Simulation summary

Crystal, Space group, Case, Method, Remark, Result, measured
CrO2Sn, P63/mmc, "(11-20) biaxial strain, ε = +0.75%", TASK, -, density of states within about 0.2 eV of the Fermi level 0.096 states/eV per atom; spin polarisation near the Fermi level 7.18 %; largest spin moment on one atom 3.151 μB, -
Hg2In2Sr, I4/mmm, -, PBEsol, -, volume 26.5 Å³ per atom, -
cubic barium zirconate, Pm-3m, +2% [001] uniaxial strain, PBEsol, -, "energy relative to the unstrained cell 4.725 meV/atom; uniaxial stress, positive in tension 5.279 GPa", -
Ge6SSeTe4, P3m1, "(0001)-plane biaxial strain: -3%, cell clamped out of plane", LC-ωPBE, "doubtful: the k-points may have missed a band edge, or a crossing of bands", calculated band gap 3.20 eV, -
SnSTe, C2/m, +0.8% biaxial strain in the (100) plane, HSE06, -, calculated band gap 0.00 eV, -
Al8CaCdO14, C2, "under uniaxial strain of +1.5% in the [010] direction, other dimensions fixed", r2SCAN, -, static dielectric constant 9.0, -
At2Cl, C2, -, optB86b-vdW, doubtful, hole mass (harmonic mean over directions) 1.460 m_e, -
eta-N2Ti3, -, -, HSE06, -, volume 11.2 Å³ per atom, -
Ni2GeSi, Pmn21, -, MS0, -, volume 12.3 Å³ per atom, -
Pt6SnTa, P4/mmm, -, HISS, without LO-TO splitting, highest zone-center phonon frequency 182 cm⁻¹, -
Au2GeHgTe4, I-42m, -0.5% [100] uniaxial strain, PET-MAD-S 1.6 (machine-learned potential), -, lowest optical phonon at the zone centre (negative if imaginary) 10.78 cm⁻¹, -
Hf2PtS8Sn, C2/m, -, mTASK, doubtful, hole mass (harmonic mean over directions) 0.922 m_e, -
S2Se4Sn2V, P3m1, using the TaSn2S2Se4 cell parameters, rVV10, -, calculated band gap 0.00 eV, -
GaNb6Pd, Pm-3, -, PET-OMat-S (machine-learned potential), -, shear modulus (Hill average) 49.89 GPa; Young's modulus (Hill average) 135.2 GPa; elastic constant C11 263.0 GPa; elastic constant C12 100.9 GPa; elastic constant C44 35.65 GPa; Poisson's ratio (Hill average) 0.355, -
Ag4HfMg, Cmmm, -, r2SCAN+SOC, -, volume 17.9 Å³ per atom, -
MgB2O4, Cccm, -, r2SCAN, -, lowest optical phonon at the zone centre (negative if imaginary) 86.96 cm⁻¹; mean electronic relative permittivity 2.828; long-wavelength refractive index (mean over directions) 1.682, "MgB2O4 (phase not stated): refractive index = 1.66 (at 589 nm, greatest principal value)"
As3Ga3InN, Pm, "(010) biaxial strain, ε = +2%", PBEsol, -, lowest optical phonon at the zone centre (negative if imaginary) 54.95 cm⁻¹, -
Ir4PtTi, F-43m, -, SevenNet-l3i5 (machine-learned potential), without LO-TO splitting, highest zone-center phonon frequency 225 cm⁻¹, -
ordered Zn0.5Mg0.5S, P4/mmm, -, WC, -, density of states within about 0.2 eV of the Fermi level 0.179 states/eV per atom; mean Fermi velocity 2.558 10⁵ m/s, -
AgCu2Ir, P2/m, -, PET-OMat-S (machine-learned potential), -, volume 14.1 Å³ per atom, -
silver diphosphide, P21/c, "(100) biaxial strain, ε = +2%", PET-OMat-S (machine-learned potential), -, "energy relative to the unstrained cell 4.876 meV/atom; mean in-plane stress, positive in tension 2.017 GPa", -
Cs2Te5, C2/m, -, PET-OMat-S (machine-learned potential), -, volume 45.1 Å³ per atom, -
NiSn4, I4/mmm, "(001) biaxial strain, ε = -2.4%", optB88-vdW, -, "density of states within about 0.2 eV of the Fermi level 0.466 states/eV per atom; mean in-plane stress, positive in tension -3.901 GPa", -
AsBaBrCa, R-3m, using the BaCaSbBr cell parameters, HSE06, -, calculated band gap 2.57 eV, -
Cs2TiSe3, Cmcm, -, PBEsol, -, volume 33.7 Å³ per atom, -
MgHfRhGa, F-43m, -, PBEsol, -, density of states within about 0.2 eV of the Fermi level 0.497 states/eV per atom; mean Fermi velocity 4.687 10⁵ m/s; shear modulus (Hill average) 42.00 GPa; Young's modulus (Hill average) 113.8 GPa; elastic constant C11 155.5 GPa; elastic constant C12 117.6 GPa, -
SiGe, R-3m, +1% biaxial strain in the (11-20) plane, Tersoff (force field), -, lowest optical phonon at the zone centre (negative if imaginary) 84.35 cm⁻¹, -
AlMgNiPt, F-43m, -, PBEsol+DMFT, -, largest lasting moment of a d shell in the paramagnet 0.108 μB; largest instantaneous moment of a d shell 0.924 μB; mass enhancement of the quasiparticles 1.220, -
LaNRh2Si2, I4/mmm, "(100) biaxial strain, ε = +3%", PBEsol, without LO-TO splitting, highest zone-center phonon frequency 861 cm⁻¹, -
sodium indate, R-3m, -, LDA, doubtful, hole mass (harmonic mean over directions) 1.322 m_e, -
TiPt4Al, Cmmm, -, HSE06, -, calculated band gap 0.00 eV, -
SrHfCu4Al2, P-6m2, -, rVV10, -, formation energy -0.23 eV per atom, -